With DD-PBE0, we obtain for LiNaRaSe4Sn (space group I-4, tetragonal) (+2.4% uniaxial strain along [001]) a theoretical E_gap of 3.25 eV.
Calculations on cesium arsenide (Cs3As) (space group Fm-3m, cubic) with DFT (r2SCAN) yield a lowest optical phonon frequency at Γ (imaginary shown as negative) of 46.88 1/cm.